* Ba6PdSb2 (P-62m, #189): r2SCAN+rVV10 5p orbital population per Ba atom (occupied states) 6.0, occupied Ba 5p band center relative to the Fermi level -14.56 eV, 4d orbital population per Pd atom (occupied states) 9.7, occupied Pd 4d band center relative to the Fermi level -2.68 eV, 5s orbital population per Sb atom (occupied states) 1.8, occupied Sb 5s band center relative to the Fermi level -9.07 eV
* Ni3Pt4Zn (I4/mmm, #139): r2SCAN 3d orbital population per Ni atom (occupied states) 8.7, occupied Ni 3d band center relative to the Fermi level -2.00 eV, 5d orbital population per Pt atom (occupied states) 9.1, occupied Pt 5d band center relative to the Fermi level -3.57 eV, 3d orbital population per Zn atom (occupied states) 10, occupied Zn 3d band center relative to the Fermi level -7.25 eV